{"formula": "ZrCl4 adsorbed on dehydrated a-SiO2 with strained, exposed Si sites and a free OH density of 1.4 nm⁻²", "case": "coverage 0.69 per nm², intact", "xc": "HSE06-D3//r2SCAN+rVV10", "remark": "the same calculation in r2SCAN+rVV10 missed its lab check; one small patch, and a learned potential made the glass; the surface is metastable, as it has a lower form; at best metastable, as a reacted form is lower in r2SCAN+rVV10", "adsorption energy, negative when adsorption is favourable [eV]": -1.22}
{"formula": "β-tungsten monoboride", "xc": "r2SCAN + SOC", "remark": "not checked against measurements", "ballistic-limit conductance per cross-sectional area, current crossing the (001) plane [×10¹⁵ S/m²]": 1.22, "ballistic-limit conductance per cross-sectional area, current crossing the (100) plane [×10¹⁵ S/m²]": 0.888, "ballistic-limit conductance per cross-sectional area, current crossing the (010) plane [×10¹⁵ S/m²]": 0.960, "ballistic-limit conductance per cross-sectional area, current crossing the (110) plane [×10¹⁵ S/m²]": 0.908, "ballistic-limit conductance per cross-sectional area, current crossing the (101) plane [×10¹⁵ S/m²]": 1.04, "ballistic-limit conductance per cross-sectional area, current crossing the (011) plane [×10¹⁵ S/m²]": 1.17}
{"formula": "gaseous Si2H4", "case": "name: disilene", "xc": "ωB97M-V//ωB97X-D3(BJ)", "remark": "not checked against measurements", "first VDE of the corresponding monoanion [eV]": 1.68}
{"formula": "bare Ru(0001)", "case": "dicarbonyl(cyclopentadienyl)(ethyl)ruthenium adsorbed, 1.01 nm² cell", "xc": "RPBE//r2SCAN+rVV10", "remark": "not checked against measurements", "non-dissociative adsorption energy (negative if bound) [eV]": -0.23}